First-principles data

DFT (r2SCAN) gives a neutral hydrogen interstitial in Ni3Cu2Al (space group P-3, trigonal) (vs. pure elements, 36 atoms/cell) a formation energy of -0.4 eV.
MS1 gives a neutral lithium interstitial in Pb7S2Se3Te2 (space group P-1, triclinic) (vs. pure elements, 28 atoms/cell) (remark: doubtful: it includes the strain energy of another functional's geometry) a formation energy of -0.4 eV.
PET-OMat-S (machine-learned potential) gives a neutral chromium vacancy in YMnCrSi2 (space group I-4m2, tetragonal) (vs. pure elements, 25 atoms/cell) a formation energy of 1.4 eV.
DFT (PBEsol) predicts that a neutral vanadium vacancy (10-fold site) in TiV2WSi8 (space group P2, monoclinic) (vs. pure elements, 36 atoms/cell) has a formation energy of 3.2 eV.
DFT (r2SCAN) predicts that a neutral Al-on-Mg antisite in Mg3Y3Zn2Al (space group P31m) (27-atom cell, from the pure elements) has a formation energy of -0.5 eV.
PET-OMat-S (machine-learned potential) gives a neutral Mn vacancy in MnAu4Al2 (space group I4/mmm) (28-atom cell, from the pure elements) a formation energy of 0.6 eV.
DFT (r2SCAN) predicts that a neutral selenium vacancy (next to 1 Al and 2 In) in AgIn4AlSe8 (space group P-42m, tetragonal) (vs. pure elements, 28 atoms/cell) has a formation energy of 2.4 eV.
r2SCAN+D3(BJ) predicts that a neutral Zr vacancy (site 1 of 2) in Hf2Zr2NbS10 (space group P3m1) (45-atom cell, from the pure elements) (remark: doubtful: the cells may differ in a second way, such as a distortion that only some of them made, so their differences needn't come from the stated change) has a formation energy of 8.2 eV.